one-shot HSE06 on r2SCAN+rVV10 orbitals and geometries predicts that a vacuum-separated Hf0.5Zr0.5O2 (111) slab containing 6 cation layers and constructed from the monoclinic structure (space group P21/c) (Hf and Zr in alternate planes, bare, doped with 2 N for O and 1 O vacancy per 49 Å² cell, dopants in the second cation layer) (remark: not checked against measurements; includes a lasting rearrangement of the host) has a ΔE_sol (reactant NH3, product H2O) of 2.617 eV per N.